Computed values

We ran GGA-PBE on FeCoB2 (P21/m, No. 11) (+2% uniaxial strain parallel to [100]) and found that its magnetic moment per atom is 0.26 μ_B/atom.

When aluminum fluoride (Pm-3m, No. 221) is calculated with HSEsol, the calculated E_gap is 9.72 eV. Experimentally, AlF3 (R-3c) has a band gap of 11.0 eV (approximate value).